PBEsol on HSE06 geometries run on wurtzite AlN (space group P63mc), Sb on N's site, charge +3, spin 3/2, about C3v symmetry, nucleus: Al with 4 N at 1.87 to 1.98 Å, 1 Sb at 2.54 Å and 3 Al at 2.55 Å, 2.54 Å from the atom with the most spin (remark: the ground state is unsure) finished: ²⁷Al CQ = 7.74 MHz, Voronoi spin population of the atom = 0.046 electrons
r²SCAN on HSE06 geometries run on α-aluminum oxide, Ga_Al–N_O center, charge +2, spin 1/2, about C1 symmetry, nucleus: Al with 5 O at 1.84 to 1.98 Å and 1 N at 1.96 Å, 1.96 Å from the atom with the most spin finished: ²⁷Al CQ = 4.25 MHz, Voronoi spin population of the atom = -0.005 electrons